Compound; Theory; Remark; Bond dissociation energy at 0 K [eV]
the gas-phase dissociation OsI3 → OsI2 + I; B2GP-PLYP-D3(BJ)//ωB97X-D3(BJ); not checked against measurements; 2.35
gas-phase dissociation AlMeI → AlI + CH3; PBE0-D3(BJ)//ωB97X-D3(BJ); not checked against measurements; 1.62